Simulation summary

r2SCAN+rVV10 run on monoclinic Hg2AsCl2 in C2/m finished: electron density of states mass = 0.46 m_e, effective density of conduction states at 300 K = 7.9e+18 per cm³, distance to the next conduction band = 1.35 eV, hole mass = 1.2 m_e, hole density of states mass = 1.7 m_e, effective density of valence states at 300 K = 5.4e+19 per cm³
r2SCAN run on orthorhombic Nd2NCl2F in Ibam finished: electron density of states mass = 0.64 m_e, effective density of conduction states at 300 K = 1.3e+19 per cm³, distance to the next conduction band = 0.97 eV, hole mass = 1.8 m_e, hole density of states mass = 5.5 m_e, effective density of valence states at 300 K = 3.2e+20 per cm³